Calculated properties

| formula | space group | functional | result |
|---|---|---|---|
| BaTeO3 | R3c | DFT-r2SCAN | high-frequency dielectric constant 4.03; lowest Γ-point optical vibrational wavenumber 58 1/cm; max. Gamma-point phonon frequency (incl. LO/TO splitting) 734 1/cm; average polar-mode frequency ⟨ω⟩ 116 1/cm |
| Hg2Cd2ZnTe5 | I-4m2, no. 119 | AMSET without the carriers' screening of phonons (r2SCAN's bands fitted to HSE06's, with spin-orbit coupling) | fraction of electron scattering due to polar phonons in the pure crystal at 600 K 97 %; ratio of the maximum n-type power factor along the best axis to the worst-axis power factor at the same carrier concentration (AMSET, 600 K) 1.1; n-type PF_max at 600 K (AMSET, best axis) 4.3 μW/(cm K²); AMSET n-type conductivity at 600 K for n = 10¹⁹ cm⁻³ 423 S/cm; μ_n from AMSET at 600 K and 10¹⁹ electrons/cm³ 264 cm²/(V s) |